Computed values

DFT (r2SCAN) predicts that the V_Ta–Br complex in ditantalum nitride [P3̄1m, no. 162] (remark: not checked against measurements; the lowest interstitial has a host atom off its site, which may take a high barrier to reach; in the undisturbed crystal it would dissolve less, bind to vacancies more strongly and perhaps move faster; the small cell strains the interstitial, raising its energy) has a base-10 logarithm of the number of vacancies per host atom needed to bind half of the bromine atoms at 100 °C of -78.7, a base-10 logarithm of the number of vacancies per host atom needed to bind half of the bromine atoms at 400 °C of -43.7 and a base-10 logarithm of the number of vacancies per host atom needed to bind half of the bromine atoms at 800 °C of -27.5.
r2SCAN+rVV10 on rescaled r2SCAN geometries predicts that the V_Ru–Br complex in ruthenium aluminide [Pm3̄m, no. 221] (remark: not checked against measurements; the small cell strains the interstitial, raising its energy) has a base-10 logarithm of the number of vacancies per host atom needed to bind half of the bromine atoms at 100 °C of -73.9, a base-10 logarithm of the number of vacancies per host atom needed to bind half of the bromine atoms at 400 °C of -41.5 and a base-10 logarithm of the number of vacancies per host atom needed to bind half of the bromine atoms at 800 °C of -26.5.
PBEsol on rescaled r2SCAN geometries predicts that Br trapped at a vacancy in Al [Fm-3m] (remark: not checked against measurements; the small cell strains the interstitial, raising its energy) has a base-10 logarithm of the number of vacancies per host atom needed to bind half of the bromine atoms at 100 °C of -43.8, a base-10 logarithm of the number of vacancies per host atom needed to bind half of the bromine atoms at 400 °C of -24.6 and a base-10 logarithm of the number of vacancies per host atom needed to bind half of the bromine atoms at 800 °C of -15.8.